DFT results

We ran RPBE-D3//r²SCAN+rVV10 on RuCp2 adsorbed on bare Si(111), with adatoms and rest atoms (2×2) (undissociated, 0.65 molecules/nm²) (remark: the same calculation in r2SCAN+rVV10 missed its lab check; partly dissociated, with a bond stretched by over 18%) and found that its adsorption energy, negative when adsorption is favourable is -1.89 eV.
When a C atom (in C4H10AlO; bonded to 3 H and C; one of 2 alike) of the adsorbed product of the step AlMe2(OiPr) → AlMe(OiPr)* + Me* on uncovered (111) face of aluminum (adsorbate coverage of 0.91 per nm²) is calculated with r²SCAN on r²SCAN+rVV10 geometries (remark: the product may have lower forms; the hole is probably overscreened in this small cell), the C Bader charge (core-hole state, incl. hole charge) is -1.10 e and the increase in the adsorbate's Bader electron population with the core hole (an overestimate of the charge transfer) is 0.68.
We ran DFT (PBEsol) on a C adatom on Hf(0001) and found that its energy in the hcp hollow less that in the fcc hollow is -0.431 eV.
We ran r2SCAN meta-GGA on a Zn atom (neighbours O at 1.93, 1.94 and 2.00 Å; H at 1.69 Å; nearest metal Ga at 2.90 Å; 1.69 Å from the defect) at interstitial H (charge -1; as H on metal; nearest metals Zn at 1.7 Å, Ga at 1.8 Å, Ga at 2.7 Å, Zn at 2.8 Å and Zn at 3.0 Å) in non-crystalline Ga-Zn oxide of metal composition Ga:Zn = 1:2 (remark: not checked against measurements; a learned potential made the glass; usually not the lowest form at this charge; includes a lasting rearrangement of the glass; without the cell's charged background, about 0.2 eV higher per unit of positive charge; with the core hole its sign may differ) and found that its initial-state chemical shift of the Zn 1s binding energy from its mean in the defect-free film is 0.27 eV and its initial-state Zn 1s core-level shift (CLS) from the same atom's binding energy in the pristine structure is -0.47 eV.